Calculated properties

Calculations on an O atom (bonded to 1 Al at 1.73 Å, 1 Zn at 1.94 Å and 1 In at 2.06 Å; 2.8 Å from the defect's centre; 0.2 Å into the amorphous In3GaZn2O8 from the interface) at an O vacancy with added H (charge +1; 0.8 Å into the amorphous In3GaZn2O8 from the interface) in a stack of a-Al2O3 on a-In3GaZn2O8 with r²SCAN ΔSCF on HSE06 geometries (remark: atoms' shifts narrowly missed their lab check; one small model of the interface) yield an O 1s binding energy shift with respect to the same atom without the defect of 0.13 eV.